Within r2SCAN, InAlAs2 in Pna21 is found to have a λ (r2SCAN, electron doping of 0.1 e/atom) of 0.80, an Allen-Dynes logarithmic average frequency ωln for n-type doping of 0.1 carriers per atom, calculated with r2SCAN of 9.2 meV, an anisotropic Tc at a doping of 0.1 electrons per atom (r2SCAN) of 4.8 K and a r2SCAN superconducting transition temperature at a doping of 0.1 electrons per atom of 4.6 K.

Rb2PdBi2 in Cmcm was studied in r2SCAN, where its λ (r2SCAN, electron doping of 0.1 e/atom) equals 0.41, its Allen-Dynes logarithmic average frequency ωln for n-type doping of 0.1 carriers per atom, calculated with r2SCAN equals 5.4 meV, its anisotropic Tc at a doping of 0.1 electrons per atom (r2SCAN) equals 0.3 K and its r2SCAN superconducting transition temperature at a doping of 0.1 electrons per atom equals 0.2 K.

HfSnS3 in No. 62 was studied in r2SCAN, where its λ (r2SCAN, electron doping of 0.1 e/atom) equals 0.97, its Allen-Dynes logarithmic average frequency ωln for n-type doping of 0.1 carriers per atom, calculated with r2SCAN equals 8.3 meV, its anisotropic Tc at a doping of 0.1 electrons per atom (r2SCAN) equals 6.3 K and its r2SCAN superconducting transition temperature at a doping of 0.1 electrons per atom equals 6.1 K.

Within r2SCAN, bismuth oxytelluride in No. 139 is found to have a λ (r2SCAN, electron doping of 0.1 e/atom) of 0.68, an Allen-Dynes logarithmic average frequency ωln for n-type doping of 0.1 carriers per atom, calculated with r2SCAN of 12.3 meV, an anisotropic Tc at a doping of 0.1 electrons per atom (r2SCAN) of 4.2 K and a r2SCAN superconducting transition temperature at a doping of 0.1 electrons per atom of 4.1 K.

SrZrN2 in No. 166 was studied in r2SCAN, where its λ (r2SCAN, electron doping of 0.1 e/atom) equals 0.33, its Allen-Dynes logarithmic average frequency ωln for n-type doping of 0.1 carriers per atom, calculated with r2SCAN equals 34.9 meV, its anisotropic Tc at a doping of 0.1 electrons per atom (r2SCAN) equals 0.4 K and its r2SCAN superconducting transition temperature at a doping of 0.1 electrons per atom equals 0.4 K.